Simulation summary

When InGa5P3Sb3 [P3m1] is calculated with DFT (PBEsol), the lowest zone-center optical phonon frequency (negative if imaginary) is 26.08 1/cm.

We ran DFT (PBEsol) on Y2S3 [P-3m1] and found that its heat of formation is -2.06 eV atom⁻¹. Experiment gives Y2S3 (P21/m) a formation enthalpy of -1180 kJ/mol (298 K).

When MnSiO3 [R-3] ((0001) plane strained biaxially by +1.6%, remaining dimensions unchanged) is calculated with hybrid DFT (HSE06), the magnetic moment per atom is 0.00 μB per atom.

When FePt3 [P4/mmm] is calculated with rVV10, the mean density of states in a window of roughly ±0.4 eV centred on E_F is 1.067 states/eV per atom and the largest local spin magnetic moment μ_spin is 3.263 Bohr magnetons. As measured, FePt3 (Cu3Au type, Pm-3m) has an ordered moment of 3.3 μB (for Fe, atomically ordered, neutron diffraction).